First-principles data

## BN in F-43m, K on B's site
DD-RSH-CAM results
nearest-neighbour K–N distance, charge state -1: 1.90 angstrom
K off-site displacement, q = -1: 0.25 angstrom
nearest-neighbour K–N distance, charge state -2: 2.01 angstrom
K off-site displacement, q = -2: 0.02 angstrom

## Al7BN8 in #8, potassium atom occupying an aluminum lattice site (K_Al), chemically ordered alloy, 4b site, 4 N neighbors, mean bond length 1.90 Å
r2SCAN results
remark: this charge state isn't settled
nearest-neighbour K–N distance, charge state +4: 2.43 angstrom
K off-site displacement, q = +4: 1.83 angstrom
nearest-neighbour K–N distance, charge state +3: 2.52 angstrom
K off-site displacement, q = +3: 1.57 angstrom
nearest-neighbour K–N distance, charge state -1: 2.28 angstrom
K off-site displacement, q = -1: 0.36 angstrom